Computed values

| Compound | Space group | Functional | Result |
|---|---|---|---|
| LiGa$_{2}$Ge | #225 | DFT (PBE) | density of states within about 0.2 eV of the Fermi level 0.590 states/eV per atom |
| NiAs-type SnCu | - | DFT (PBEsol) | density of states within about 0.2 eV of the Fermi level 0.313 states/eV per atom; mean Fermi velocity 11.32 10⁵ m/s; Drude plasma energy (mean over directions) 8.212 eV; Drude plasma energy (in the basal plane) 8.546 eV; Drude plasma energy (along c) 7.499 eV; resistivity times mean free path, ρλ (mean over directions) 8.998 10⁻¹⁶ Ω m² |
| LaSi$_{2}$ | #139 | SCAN | density of states within about 0.2 eV of the Fermi level 0.374 states/eV per atom; mean Fermi velocity 7.742 10⁵ m/s |
| Zr$_{2}$VCN$_{2}$ | #156 | DFT (PBE) | density of states within about 0.2 eV of the Fermi level 0.406 states/eV per atom |